Computed values

Li hopping along Si⁰-Si²⁺-O at a Si(001)/SiO2 interface, model A (entry 10: Si-Si 2.37 Å, Si-O-Si 138°) at +6.0% strain / HSE06 hybrid DFT / hop reaction energy (EFS − EIS) -0.599 eV / activation barrier Ea for the diffusion jump 0.156 eV
a Σ5(310) grain boundary in W with S in hole 1 / LDA (SIESTA, unrelaxed, minimal basis) / RA product 0.7166 fΩ m²
Se replacing Si in atomic layer 3 of the interface between amorphous Ti0.50(Si,Ge)0.50 and Si0.5Ge0.5 (site 1, coordinated to 1 Ge and 3 Si, wide sample 3) / r²SCAN (VASP, relaxed) / segregation energy relative to the bulk -1.27 eV / electron Schottky barrier shift ΔφBn -0.208 eV / dopant-induced volume change ΔV 2.36 Å^3
Ga for Ge in the film (site 10, with 3 Ti, 1 Ge and 3 Si as neighbours) at a contact of amorphous Ti0.50(Si,Ge)0.50 on Si0.5Ge0.5, sample 7 / r²SCAN (VASP, relaxed) / segregation energy relative to the bulk -0.66 eV / electron Schottky barrier shift ΔφBn 0.0313 eV / dopant-induced volume change ΔV -1.40 Å^3
O/Pt(111) at +3% strain / BEEF-vdW (Quantum ESPRESSO, free layers: 2, k points: 12, layers: 4) / oxygen adsorption energy (θ = 1/4 ML) -1.25 eV / incremental adsorption energy of O from 1/4 to 1/2 ML coverage -0.836 eV / oxygen adsorption energy for the coverage step from 1/2 to 1 ML 0.122 eV / ΔWF at 1/4 ML coverage 0.23 eV
gallium interstitial at site 1, 4-fold coordinated by Ge, in an amorphous Ti0.50Ge0.50 contact layer on germanium (sample 4) / r2SCAN meta-GGA / dopant-induced volume change ΔV 3.17 Å^3 / post-dopant-removal residual energy 0.0020 eV / residual volume change after dopant removal (absolute value) 0.18 Å^3
SiHF insertion into H3Sn-SbH2 / ωB97M-V (PySCF) / well depth of the reactant complex 31.27 kJ/mol / insertion TS energy relative to isolated reactants 15.74 kJ/mol / product energy relative to separated reactants -161.71 kJ/mol
Se for Si in the film (site 4, with 6 Ti and 1 Si as neighbours) at a contact of amorphous Ti0.50Si0.50 on Si, sample 6 / a tunnelling model on r²SCAN (VASP, unrelaxed) / log10(ρc [Ω·cm²]) -9.37